First-principles data

- fluorinated m-HfO₂(-111) (18.3 F/nm²), one impact of a neutral 25 eV Xe atom, incident along the normal, on a line that passes 1.14 Å from F 1.0 Å above the top and 1.30 Å from Hf 0.5 Å below the top, slab at 0 K, depths below the host's highest atom, negative above it: r²SCAN molecular dynamics (remark: the total energy wasn't well conserved; one trajectory, not a mean) E_kin of the projectile at 1.3 fs 25.03 eV, E_kin of the projectile at 11.6 fs 24.96 eV, E_kin of the projectile at 22.3 fs 24.20 eV, E_kin of the projectile at 33.1 fs 21.03 eV, E_kin of the projectile at 47.1 fs 15.55 eV, E_kin of the projectile at 63.2 fs 7.49 eV
- clean Si(100) surface with the p(2×2) buckled-dimer reconstruction, one impact of a neutral 35 eV Ar atom, incident along the normal, aimed at a point 0.1 Å from the middle of the widest gap between the top atoms, on a line that passes 2.00 Å from Si 1.4 Å below the top and 0.10 Å from Si 2.7 Å below the top, slab at 0 K, depths below the host's highest atom, negative above it: r²SCAN molecular dynamics (remark: one trajectory, not a mean) E_kin of the projectile at 1 fs 35.03 eV, E_kin of the projectile at 6 fs 34.98 eV, E_kin of the projectile at 11 fs 34.68 eV, E_kin of the projectile at 16.1 fs 33.51 eV, E_kin of the projectile at 21.3 fs 29.89 eV, E_kin of the projectile at 26.9 fs 21.91 eV
- rearranged form of amorphous SiO2 with F, one impact of a neutral 50 eV Ar atom, incident along the normal, aimed at a point 0.1 Å from the middle of the widest gap between the top atoms, on a line that passes 1.84 Å from F 0.5 Å below the top and 1.56 Å from O 1.2 Å below the top, slab at 0 K, depths below the host's highest atom, negative above it: r²SCAN molecular dynamics (remark: the total energy wasn't well conserved; one trajectory, not a mean; a learned potential made the glass) E_kin of the projectile at 61.8 fs 8.07 eV, E_kin of the projectile at 180.7 fs 0.54 eV, E_kin of the projectile at 335.5 fs 0.38 eV
- pristine MgO(100), one impact of a neutral 50 eV Ar atom, incident along the normal, aimed at a point 0.1 Å from the highest Mg atom, on a line that passes 0.10 Å from Mg at the top and 0.09 Å from O 2.1 Å below the top, slab at 0 K, depths below the host's highest atom, negative above it: r²SCAN molecular dynamics (remark: one trajectory, not a mean) E_kin of the projectile at 0.8 fs 50.03 eV, E_kin of the projectile at 5 fs 50.07 eV, E_kin of the projectile at 9.2 fs 50.03 eV, E_kin of the projectile at 13.4 fs 49.13 eV, E_kin of the projectile at 17.7 fs 38.20 eV, E_kin of the projectile at 20.8 fs 15.59 eV
- bare Ru(0001), one impact of a neutral 25 eV Cl atom, incident along the normal, on a line that passes 0.77 Å from Ru at the top and 1.30 Å from Ru 2.0 Å below the top, slab at 0 K, depths below the host's highest atom, negative above it: r²SCAN molecular dynamics (remark: one trajectory, not a mean) E_kin of the projectile at 32.3 fs 9.57 eV, E_kin of the projectile at 40.8 fs 11.84 eV, E_kin of the projectile at 48.3 fs 13.54 eV, E_kin of the projectile at 55.7 fs 13.21 eV, E_kin of the projectile at 63.2 fs 12.62 eV, E_kin of the projectile at 70.9 fs 12.03 eV
- GaN(0001) surface with Cl at three-quarter coverage with respect to the top Ga layer, one impact of a neutral 35 eV Ar atom, incident along the normal, on a line that passes 1.42 Å from Cl 1.8 Å above the top and 0.16 Å from Ga 0.1 Å below the top, slab at 0 K, at the moment of the greatest force on the projectile: r²SCAN molecular dynamics (remark: the total energy wasn't well conserved; one trajectory, not a mean) projectile KE 10.80 eV
- reconstructed bare β-Si₃N₄(0001), one impact of a neutral 35 eV Ar atom, incident along the normal, aimed at a point 0.1 Å from the highest Si atom, on a line that passes 0.10 Å from Si 0.6 Å below the top and 1.66 Å from N at the top, slab at 0 K, depths below the host's highest atom, negative above it: r²SCAN molecular dynamics (remark: one trajectory, not a mean) E_kin of the projectile at 1 fs 35.02 eV, E_kin of the projectile at 6 fs 34.94 eV, E_kin of the projectile at 11 fs 34.18 eV, E_kin of the projectile at 16.2 fs 30.11 eV, E_kin of the projectile at 22.2 fs 8.12 eV, E_kin of the projectile at 23.5 fs 4.07 eV
- free-standing single-layer graphene, one impact of a neutral 5 eV F atom, incident along the normal, aimed at a point 0.1 Å from the highest C atom, on a line that passes 0.10 Å from C at the top and 1.36 Å from C at the top, slab at 0 K, at the moment of the greatest force on the projectile: r²SCAN molecular dynamics (remark: the total energy wasn't well conserved; one trajectory, not a mean) projectile KE 0.55 eV
- unpassivated a-InGaZnO₄, one impact of a neutral 25 eV Ar atom, incident along the normal, on a line that passes 1.57 Å from Ga 1.9 Å below the top and 1.76 Å from O 2.2 Å below the top, slab at 0 K, depths below the host's highest atom, negative above it: r²SCAN molecular dynamics (remark: one trajectory, not a mean; a learned potential made the glass) E_kin of the projectile at 1.2 fs 25.02 eV, E_kin of the projectile at 7.1 fs 24.98 eV, E_kin of the projectile at 13 fs 24.81 eV, E_kin of the projectile at 19 fs 24.18 eV, E_kin of the projectile at 25.1 fs 21.71 eV, E_kin of the projectile at 30.3 fs 18.94 eV